Within PET-OMat-S (machine-learned potential), the (11-20) surface of potassium lanthanum bromide (K3LaBr6) (No. 148) (4.1-Å-thick slab) is found to have a surface formation energy of 0.2 J/m². Within optB88-vdW, the Na5H4F (1 0 0) surface (No. 12) (9.7-Å-thick slab) (remark: doubtful: it includes the strain energy of another functional's geometry) is found to have a surface formation energy of 0.8 J/m². The (1 1 0) surface of Co2Pd2Ni3 intermetallic (No. 44) (10.4-Å-thick slab) was studied in PET-OMat-S (machine-learned potential), where its surface formation energy equals 1.7 J/m². The (1 0 0) surface of Y2IrNiAl intermetallic (No. 44) (6.2-Å-thick slab) was studied in SevenNet-0 (machine-learned potential), where its surface formation energy equals 1.2 J/m². Within rev-vdW-DF2, the (001) surface of BaCa2Sn (Cmcm) (13.5 Å film) (remark: doubtful: it includes the strain energy of another functional's geometry) is found to have a surface formation energy of 0.6 J/m². the ordered Ga0.2Al0.8P0.8As0.2 (0 1 0) surface (No. 8) (5.8-Å-thick slab) was studied in r²SCAN, where its surface formation energy equals 1.0 J/m². Within r²SCAN, the (1 1 0) surface of indium tin telluride (In4SnTe5) (No. 139) (12.4-Å-thick slab) is found to have a surface formation energy of 0.2 J/m². Within GGA-PBEsol, the BiAsS3 (0 1 0) surface (No. 62) (3.8-Å-thick slab) is found to have a surface formation energy of 0.2 J/m². The (1 0 0) surface of yttrium scandium silicide (YScSi) (No. 139) (4.2-Å-thick slab) was studied in GGA-PBEsol, where its surface formation energy equals 1.3 J/m². Within r²SCAN, the (1 1 0) surface of Ti3TaNb intermetallic (No. 12) (12.8-Å-thick slab) is found to have a surface formation energy of 2.2 J/m². the Lu2Ge2O7 (1 1 0) surface (No. 12) (16.1-Å-thick slab) was studied in GGA-PBEsol, where its surface formation energy equals 1.0 J/m². The (0 1 0) surface of lanthanum palladium germanide (La3Pd3Ge) (No. 44) (10.8-Å-thick slab) was studied in r²SCAN, where its surface formation energy equals 1.1 J/m². The (100) surface of HgSe (Pmmn) (6.5 Å film) was studied in r²SCAN (remark: doubtful: it includes the strain energy of another functional's geometry), where its surface formation energy equals 0.2 J/m². Within HSE06, the (1 0 0) surface of strontium palladium ruthenium germanide (SrPdRuGe2) (No. 119) (6.3-Å-thick slab) (remark: doubtful: it includes the strain energy of another functional's geometry) is found to have a surface formation energy of 1.3 J/m². The (111) surface of Sc6Sn2O (Fm-3m) (10.2 Å film) was studied in LDA (remark: doubtful: it includes the strain energy of another functional's geometry), where its surface formation energy equals 1.5 J/m². The (100) surface of K3InBr4 (I4/mmm) (6.5 Å film) was studied in r2SCAN+D3(BJ)-ATM, where its surface formation energy equals 0.2 J/m². Within r²SCAN, the (1 1 0) surface of Mg5Zn intermetallic (No. 123) (11.2-Å-thick slab) is found to have a surface formation energy of 0.8 J/m². Within SevenNet-l3i5 (machine-learned potential), the (1 0 0) surface of hafnium manganese arsenide (HfMn4As2) (No. 136) (6.9-Å-thick slab) is found to have a surface formation energy of 1.5 J/m². The (1 1 0) surface of Co3CuAl2 intermetallic (No. 99) (7.9-Å-thick slab) was studied in r²SCAN, where its surface formation energy equals 1.8 J/m². The (010) surface of BaAgBiTe3 (P21/m) (9.0 Å film) was studied in r2SCAN+rVV10, where its surface formation energy equals 0.5 J/m². The (010) surface of PtSn2 (P21/c) (6.6 Å film) was studied in r²SCAN, where its surface formation energy equals 0.8 J/m². The (10-10) surface of Y2SiSe (R-3m) (4.7 Å film) was studied in HSE06 (remark: doubtful: it includes the strain energy of another functional's geometry), where its surface formation energy equals 1.2 J/m². The (001) surface of ScPtAl (Pnma) (3.8 Å film) was studied in r2SCAN+SOC (remark: doubtful: it includes the strain energy of another functional's geometry), where its surface formation energy equals 1.6 J/m². The (10-10) surface of Y3NiIn3Sn2 intermetallic (No. 189) (19.5-Å-thick slab) was studied in GGA-PBEsol, where its surface formation energy equals 0.9 J/m².